Calculations on Si migration along the Si³⁺–O–Si⁴⁺ path at the Si(111)/SiO2 interface (model A, across-type path 1, Si–O–Si angle 117°) with PET-MAD (a learned potential) yield a formation energy E_f relative to the atom in bulk crystalline Si of 3.59 eV and a ΔE of the hop of 0.241 eV.